With r2SCAN, we obtain for the 24 Ga atoms in amorphous In-Ga oxide (In:Ga = 2:1) (defect-free, quenched sample 3) (remark: not checked against measurements; a learned potential made the glass) an initial-state Ga 1s XPS shift (std. dev. over atoms) of 0.30 eV, a minimum initial-state Ga 1s binding energy shift relative to the mean of -0.70 eV and a ΔBE_max(Ga 1s) (initial-state approximation, referenced to the site average) of 0.50 eV. Calculations on the reaction B(C2H5)2* → BH(C2H5)* + C2H4(g) (β-hydride elimination; the group's β H atom goes to the B atom that bore the alkyl) at the two atoms of one dimer (Si-B(C2H5)2 and Si-H) on (001)-oriented Si with an otherwise H-saturated 2×1 surface reconstruction (simulation box cross-sectional area: 2.36 nm2) with HSE06-D3(BJ)//r²SCAN+rVV10 (remark: not checked against measurements; a lower path may exist; no saddle was found) yield an Ea of 1.77 eV. Calculations on an In atom (with a share of the trapped electrons; neighbours O at 2.16, 2.18 and 2.21 Å; nearest metal Zn at 3.06 Å; 2.33 Å from the defect) at an O vacancy holding two H (charge 0; as one H on metal and a hydroxyl; the missing O was bonded to 2 In and 1 Ga; nearest metals Ga at 1.9 Å, In at 2.3 Å, In at 2.5 Å, Zn at 3.2 Å and Zn at 3.8 Å) in In-Ga-Zn oxide (amorphous, 5:1:6 metal atomic ratio) with r2SCAN (remark: such values missed their lab check, which had only other elements; a learned potential made the glass; it may ionize in a larger cell) yield an indium-115 quadrupolar coupling C_Q of -250 MHz and an asymmetry parameter η of the electric field gradient tensor of 0.54. Calculations on the band of the antisymmetric Hf-Cl stretch of Cl bonded to Hf (mixed with the symmetric Hf-N stretch of NH2 bonded to Hf and Si; one mode per cell) at the reacting site after the step N-H* + HfCl4 → N-HfCl3* + HCl on α-cristobalite SiO2(101) surface with 4.9 NH2/nm² (computational cell 1.6 nm² in area) with rev-vdW-DF2 (remark: one of several forms of this termination; the product may have lower forms) yield an average bond length for the stretching mode of 2.420 angstrom. With LAK on r²SCAN geometries, we obtain for an O atom (bonded to 4 In at 2.12 to 2.26 Å) in In-Ga-O in the amorphous phase (In:Ga at. ratio 1:1) (no defects, quench #5) (remark: such values missed their lab check; a learned potential made the glass; the sign means little, as η is near 1) a ¹⁷O C_Q of 2.54 MHz. With DD-r²SCAN, we obtain for a vacancy on the Ti sublattice in rutile (TiO2) (M_tot = 0 μ_B at q = -2, M_tot = 1 μ_B at q = -3, metastable state at q = -3) (remark: one charge is never the lowest (negative U); depends on the cell's size) a mass-weighted displacement ΔQ between charge states -2 and -3 of 1.33 amu^½ Å and a maximum atomic displacement between charge states -2 and -3 of 0.09 angstrom. With harmonic transition-state theory on rev-vdW-DF2, we obtain for SiH3Cl* dissociation to SiH3* and Cl* on the Ni/Si-terminated NiSi(111) surface at a preadsorbed CO coverage of 8.6 nm⁻² (slab area 1.16 × 10⁻¹⁴ cm² per cell) (remark: this method missed its lab check on clean surfaces' barriers; the surface itself rearranges; the layer rearranges into a higher form than its reference, and a lower one may exist; the barrier may be too high, as the path starts above the reactants' lowest state) a log10(k_rev/s⁻¹) at 300 °C, per site at unit coverages of -8.6. Calculations on SiH4* decomposition to SiH3* and H* on the (321) face of molybdenum carrying 1.8 acetylacetonate groups per square nanometer (1.67 nm² cell, acac: acetylacetonate) with rev-vdW-DF2 (remark: not checked against measurements; an adsorbed state may be short-lived; it may split as it lands; the layer has a lower arrangement that the search missed) yield a ΔEr (each adsorbed species calculated separately) of -1.83 eV.